Task: estimate the r2SCAN on HSE06 geometries result for a monovacancy complexed with substitutional B in carbon (C) (Fd-3m) (charge 0, spin 1/2, about Cs symmetry, nucleus: C with 4 C at 1.51 to 1.56 Å, 1.51 Å from the atom with the most spin, mean of 2 alike) (remark: may be spin-contaminated; in a test radical the isotropic part was over 25% off the all-electron value).
Answer: A_iso(¹³C) -14.8 MHz and dipolar ¹³C hyperfine coupling constant T (A∥ = a_iso + 2T) 1.46 MHz